We ran optB88-vdW//rev-vdW-DF2 on CCH2CHC adsorbed on Rh(211) (remark: the same calculation in rev-vdW-DF2 missed its lab check) and found that its formation energy relative to CH4(g) and H2(g) is 3.63 eV.
When interstitial O2 in amorphous In-Zn-O (In:Zn = 1:5) (site-averaged next to voids, Fermi level at Ec, reference state: gaseous O2) is calculated with HISS (remark: a learned potential made the glass; not checked against measurements, and a related check on crystals missed; without dispersion), the formation energy in charge state -1 is -0.04 eV and the formation energy in charge state -2 is -0.84 eV.
When Hf(NH2)Cl3 on the Hf/N-terminated (100) surface of HfN is calculated with rev-vdW-DF2 (remark: this method missed its lab check; the program warned about an electronic state), the formation energy ΔEf with respect to solid hafnium and gaseous HCl, NH3 and H2 is -9.17 eV.
We ran HSE06 (relaxed in HSE06) on the H2O/2OH defect from one additional water molecule in a-InGaZnO4 (270 K/ps quench) (mean over sites beside voids, Fermi level at the conduction band minimum, against water vapour) (remark: a learned potential made the glass; not checked against measurements, and a related check on crystals missed; without dispersion) and found that its formation energy (charge 0, as two hydroxyls) is -1.33 eV and its formation energy (charge 0, as a whole molecule) is -0.64 eV.
We ran r²SCAN+rVV10//rev-vdW-DF2 on SiCl3 adsorbed on Si-terminated NiSi2(111) (remark: the same calculation in rev-vdW-DF2 missed its lab check) and found that its ΔEf (vs. HCl(g), SiH4(g), H2(g)) is -3.50 eV.
When CH3C(C)O/Mo(321) is calculated with optB88-vdW//rev-vdW-DF2 (remark: the same calculation in rev-vdW-DF2 missed its lab check), the ΔEf (vs. CH4(g), H2O(g), H2(g)) is 1.08 eV.
We ran r²SCAN+rVV10//rev-vdW-DF2 on Mo(PF3)4 adsorbed on the Si-terminated (10-11) surface of hexagonal MoSi2 (remark: the same calculation in rev-vdW-DF2 missed its lab check) and found that its formation energy ΔEf with respect to solid molybdenum and gaseous HF, PH3 and H2 is -9.51 eV.
We ran RPBE//rev-vdW-DF2 on CHNH2 on the Ni/Si-terminated (111) surface of NiSi (remark: the same calculation in rev-vdW-DF2 missed its lab check) and found that its ΔEf (vs. CH4(g), NH3(g), H2(g)) is 1.21 eV.
We ran rev-vdW-DF2 on CH3CH2C/Ru(10-15) (remark: this method missed its lab check) and found that its formation energy relative to CH4(g) and H2(g) is 1.44 eV.
When one Cl atom replacing one O atom in amorphous In-Ga-Zn oxide (In:Ga:Zn atomic ratio 2:2:1) (fourfold O site in the pristine host with Zn at 1.91 Å and In at 2.14, 2.18 and 2.25 Å, EF = EC, ½Cl2 and ½O2 as references) is calculated with HSE (remark: a learned potential made the glass; not checked against measurements; one site in one model), the formation energy in charge state +1 is 2.06 eV and the formation energy in charge state -1 is 3.55 eV.
We ran HSE on interstitial H near the interface of amorphous HfO2 on amorphous Al2O3 (0.8 Å into the amorphous Al2O3 from interface 2, bonded to 1 O at charge +1, bonded to 2 Hf at charge -1, Fermi level at the VBM of amorphous HfO2, against H2 molecules) (remark: one site in one model; its depth differs with its charge; not checked against measurements) and found that its defect formation energy in charge state +1 is -2.96 eV.
We ran optB88-vdW//rev-vdW-DF2 on Mo(N(CH3)2)3 adsorbed on a (110)-oriented, silicon-terminated Mo5Si3 substrate (remark: the same calculation in rev-vdW-DF2 missed its lab check) and found that its formation energy ΔEf with respect to solid molybdenum and gaseous CH4, NH3 and H2 is 4.36 eV.
We ran RPBE//rev-vdW-DF2 on SiHBr2 on the Si/Ti-terminated C54 TiSi2(131) surface (a < b < c setting) (remark: the same calculation in rev-vdW-DF2 missed its lab check; some starts fell apart, so it may be short-lived) and found that its ΔEf (vs. HBr(g), SiH4(g), H2(g)) is -2.56 eV.
We ran r²SCAN+rVV10//rev-vdW-DF2 on CHCCHC on the Al/Ir-terminated (110) surface of IrAl (remark: the same calculation in rev-vdW-DF2 missed its lab check) and found that its formation energy relative to CH4(g) and H2(g) is 5.96 eV.
When an O vacancy near the interface of amorphous HfO2 on amorphous InGaZnO4 (6.5 Å into the amorphous InGaZnO4 from interface 2, at a site bonded to 1 Ga + 1 In + 1 Zn, Fermi level at the VBM of amorphous InGaZnO4, against O2 molecules) is calculated with r²SCAN (remark: one site in one model; a nearby site is lower; a lower state of another sort isn't counted; a lower structure may be missing; not checked against measurements), the defect formation energy in charge state +2 is 1.74 eV.
We ran rev-vdW-DF2 on CH3N(CH)CHCHN(CH2)CH2 adsorbed on Ni-terminated δ-Ni2Si(100) (axes b < a < c) (remark: this method missed its lab check) and found that its ΔEf (vs. CH4(g), NH3(g), H2(g)) is 6.66 eV.